1. cubic tantalum [Im-3m, no. 229], random distribution of Ga on the Ta sublattice, N_defects/N_sites = 12.0/100: DFT (PBEsol) typical Ga–Ga nearest-neighbor distance 3.22 Å, typical nearest-neighbor distance from Ga to Ta 2.77 Å, typical Ta–Ta nearest-neighbor distance 2.78 Å